Simulation summary

At the r2SCAN+rVV10 level, tetragonal Ta8Zn (I4/mmm, no. 139) shows a bulk elastic modulus of 196 GPa.

According to hybrid DFT (HSE06), monoclinic Bi8In3Nb4SbO28 (P2/m, no. 10) (spin-restricted) has a density ρ of 7.91 g/cc.

At the hybrid DFT (HSE06) level, monoclinic Ag2ZnGeTe2S2 (C2, no. 5) shows a formation enthalpy of -0.34 eV/atom.

At the DFT (r2SCAN) level, the (11-23) surface plane of trigonal Hf6CN (P-31c, no. 163) shows a surface energy σ of 2.22 J/m^2.

At the r2SCAN+rVV10 level, Mn2Te3O8 (C2/c) shows a magnetic moment of 0.00 Bohr magnetons per atom.

According to PET-OMat, by classical dynamics, hexagonal Sc2Fe3Si (P6_3/mmc, no. 194) (temperature: 1600) has an average coefficient of linear thermal expansion between 300 K and 1600 K from MD simulations using a universal machine-learning potential of 13.0 ppm/K.

According to DD-RSH-CAM with spin-orbit coupling, orthorhombic Sr3Hf2O7 (Ccce, no. 68) has a computed Eg of 6.96 eV.

At the DFT (r2SCAN) level, ZnBeSi2N4 (I-4) shows an electronic dielectric permittivity εel (r2SCAN meta-GGA) of 4.61.